DFT results

* Sc2NiRh (space group Fm-3m): r2SCAN wavelength of the dip in R(λ) 520 nm, reflectivity at the dip 29 %
* TiV2Fe3 (space group P4/mmm): r2SCAN wavelength of the dip in R(λ) 510 nm, reflectivity at the dip 47 %
* TiCu2Au (space group F-43m): r2SCAN wavelength of the dip in R(λ) 420 nm, reflectivity at the dip 41 %
* La4Cu3O4S4 (space group I-42m, #121): r2SCAN wavelength of the dip in R(λ) 620 nm, reflectivity at the dip 16 %
* SrNi2Si (space group P63/mmc, #194): r2SCAN wavelength of the dip in R(λ) 600 nm, reflectivity at the dip 45 %
* LaPtAlGe2 (space group I4mm, #107): r2SCAN wavelength of the dip in R(λ) 460 nm, reflectivity at the dip 49 %
* La3Si5 (space group Cmcm): r2SCAN wavelength of the dip in R(λ) 560 nm, reflectivity at the dip 45 %
* YPd4Au (space group F-43m): r2SCAN wavelength of the dip in R(λ) 500 nm, reflectivity at the dip 56 %